Computed values

r²SCAN predicts that B2 N1 P1 (P-4m2, No. 115) (-2.4% (001) biaxial strain) has a calculated bandgap of 0.68 eV.